Computed values

[r2SCAN] Zn5GaAl2 (Immm): average partial charge on zinc by Bader partitioning = -0.18 e, average partial charge on gallium by Bader partitioning = -0.38 e, average partial charge on aluminum by Bader partitioning = 0.64 e
[r2SCAN] Cr2Ni9Sn (P4/mmm): bulk elastic modulus = 191 GPa
[r2SCAN] Os₂B₃ (P6₃/mmc, No. 194): reflectance (λ = 450 nm) = 43 %, reflectance (λ = 550 nm) = 37 %, reflectance (λ = 633 nm) = 36 %, reflectance (λ = 650 nm) = 37 %
[r2SCAN] half-Heusler MnIrSb, 121Sb Mössbauer effect: Sb isomer shift δ (vs. InSb) = 2.34 mm/s, quadrupolar coupling constant at the Sb nucleus = 0.00 mm/s
[r2SCAN+rVV10] CaLa2In3Te6 (C2/m): abs(CQ) for La = 2.32 MHz, highest pure quadrupole resonance frequency of lanthanum = 0.456 MHz
[r2SCAN] Ti₂V₄Zn₃N₃ (C2/c, No. 15): Vzz at the Ti nucleus = 2.05 ×10²¹ V/m², ηQ(Ti) = 0.23, abs(CQ) for Ti = 12.2 MHz, highest pure quadrupole resonance frequency of titanium = 2.61 MHz
[r2SCAN] HfPtZn₁₁ (C2/m, No. 12): reflectance (λ = 450 nm) = 53 %, reflectance (λ = 550 nm) = 55 %, reflectance (λ = 633 nm) = 60 %, reflectance (λ = 650 nm) = 61 %
[r2SCAN] Sc2RhZn (Fm-3m): volume-normalized absorption cross section of a small nanosphere in water (400–700 nm) = 19 μm²/μm³, volume-normalized absorption cross section of a small nanosphere in water (700–1350 nm) = 10 μm²/μm³
[r2SCAN+rVV10] CsHoCoSe₃ (Cmcm, No. 63): shear modulus μ = 18.9 GPa, Young's modulus E = 46.9 GPa, Poisson's ratio (μ) = 0.24, volumetric mass density = 5.69 g/cm^3, bulk modulus (K) = 28.9 GPa, A^U = 0.96
[r2SCAN] Gd₂YMg₃Pd₂Au (Amm2, No. 38): formation energy per atom = -0.7 eV per atom
[r2SCAN] ordered In₀.₇₅Al₀.₂₅ (R3̄m, No. 166): interband part of Im ε(ω) at a photon energy of 3 eV = 3.4, interband part of Im ε(ω) at a photon energy of 5 eV = 0.71
[r2SCAN+rVV10] Cd(XeF₂)(BF₄)₂ (P2₁/c, No. 14): theoretical minimum direct band gap with spin-orbit coupling = 3.53 eV